Al in place of Zr at the 180° domain wall on (100) in polar orthorhombic (Pca21) ZrO2, with the tetragonal pattern kept and the polar layers in register, charge -1, defect at (0, 0, 0) of the non-polar parent's cell, one defect per 51 Å² of wall, wall moving with oxygen staying in its cation tetrahedron; r2SCAN+rVV10 (remark: not checked against measurements; the fixed cell favours places midway through a step; depends on the cell's width; uncorrected for its images' field, which can attract the wall); highest overall energy barrier for domain-wall motion past the defect in the easier direction 0.333 eV; ΔE_barrier for the DW to pass the defect, overall, harder direction 0.344 eV
substitutional N_O defect at the (010) 180° domain wall of Pca2_1 ZrO2, 3-coordinate O site, defect at (0.25, 0.75, 0.25) of the nonpolar prototype cell, charge state -1, one per 54 Å² of a wall that preserves the tetragonal pattern and polar-layer registry and moves with each O staying in its cation tetrahedron; PBEsol on r2SCAN+rVV10 geometries (remark: not checked against measurements; the wall slides freely from some places; uncorrected for its images' field, which can attract the wall); highest overall energy barrier for domain-wall motion past the defect in the easier direction 0.479 eV; ΔE_barrier for the DW to pass the defect, overall, harder direction 0.493 eV
180° domain wall on (21-30) in wurtzite-type AlN containing an Al vacancy, IDB* wall with one kink per 2.5 unit cells, moving by kink propagation, q = -3, wall area per defect 123 Å²; PBEsol on r2SCAN+rVV10 geometries (remark: not checked against measurements; uncorrected for its images' field, which can attract the wall); highest overall energy barrier for domain-wall motion past the defect in the easier direction 2.147 eV; ΔE_barrier for the DW to pass the defect, overall, harder direction 2.191 eV
N in place of O at the head-to-tail 90° domain wall on (101) in tetragonal PbTiO3, charge -1, defect at (0.5, 0.5, 0) of the non-polar parent's cell, one defect per 89 Å² of wall; r2SCAN+rVV10 (remark: not checked against measurements; the periodic cell distorts the wall's potential step; uncorrected for its images' field, which can attract the wall; a lower bound); highest overall energy barrier for domain-wall motion past the defect in the easier direction 0.102 eV; ΔE_barrier for the DW to pass the defect, overall, harder direction 0.111 eV